## B1 Hf4 N2 (Cmcm, #63)
r2SCAN results
elastic modulus c44: 114 GPa
elastic modulus c55: 130 GPa
elastic modulus c66: 167 GPa

## O6 Ti2 Zr1 (Cm, #8)
r2SCAN results
elastic modulus c46: -7.2 GPa

## Cd₃(BO₃)₂ (cadmium orthoborate) (P-1, #2)
r2SCAN results
elastic modulus c24: -2.1 GPa
elastic modulus c25: -4.3 GPa
elastic modulus c26: -6.0 GPa
elastic modulus c34: -4.4 GPa
elastic modulus c35: -7.1 GPa
elastic modulus c36: -8.2 GPa

## HgIn4Te3 (P2/c)
r2SCAN+rVV10 results
elastic modulus c44: 18.3 GPa
elastic modulus c55: 23.4 GPa
elastic modulus c66: 12.2 GPa
elastic modulus c15: -11.2 GPa
elastic modulus c25: 11.1 GPa
elastic modulus c35: 0.1 GPa

## B2 Fe1 Mn1 Sc1 (I-4m2, #119)
r2SCAN results
elastic modulus c11: 268 GPa
elastic modulus c12: 197 GPa
elastic modulus c13: 92.7 GPa
elastic modulus c33: 389 GPa
elastic modulus c44: 146 GPa
elastic modulus c66: 199 GPa

## Ca1 O6 Sb1 Sr2 (P2₁/c, #14)
r2SCAN results
elastic modulus c11: 187 GPa
elastic modulus c12: 90.5 GPa
elastic modulus c13: 73.7 GPa
elastic modulus c22: 177 GPa
elastic modulus c23: 67.3 GPa
elastic modulus c33: 198 GPa

## Ga3 Pd1 Zr3 (C2/m, #12)
r2SCAN results
elastic modulus c11: 219 GPa
elastic modulus c12: 107 GPa
elastic modulus c13: 81.8 GPa
elastic modulus c22: 172 GPa
elastic modulus c23: 106 GPa
elastic modulus c33: 200 GPa

## Ag2Sn3Se8 (C2/m)
r2SCAN+rVV10 results
elastic modulus c44: 20.6 GPa
elastic modulus c55: 21.9 GPa
elastic modulus c66: 5.0 GPa
elastic modulus c15: 7.0 GPa
elastic modulus c25: 6.3 GPa
elastic modulus c35: -2.2 GPa

## C₄H₁₄CoN₂O₆P₂ (C2/c, #15)
r2SCAN+rVV10 results
elastic modulus c11: 29.0 GPa
elastic modulus c12: 18.5 GPa
elastic modulus c13: 16.2 GPa
elastic modulus c22: 27.0 GPa
elastic modulus c23: 22.8 GPa
elastic modulus c33: 53.8 GPa

## BiNiV2O8 (P-3m1)
r2SCAN+U results
elastic modulus c11: 165 GPa
elastic modulus c12: 90.5 GPa
elastic modulus c13: 62.2 GPa
elastic modulus c33: 153 GPa
elastic modulus c44: 24.5 GPa
elastic modulus c14: 0.6 GPa

## Cu1 Hf1 Rh1 Zr1 (Amm2, #38)
r2SCAN results
elastic modulus c44: 2.3 GPa
elastic modulus c55: 74.0 GPa
elastic modulus c66: 77.1 GPa

## Ni2CuSi (Fm-3m)
r2SCAN results
elastic modulus c11: 223 GPa
elastic modulus c12: 216 GPa
elastic modulus c44: 114 GPa